formula	space group	system	method	remark	surface formation energy [J m⁻²]
K3Ni2TaO6 (potassium nickel tantalum oxide)	C2/m	(010)-oriented surface	r²SCAN+U	-	0.55
CsSnTe2 (cesium tin telluride)	P4/nmm	(102)-oriented surface	r²SCAN+rVV10	perhaps lowered by a distortion	0.19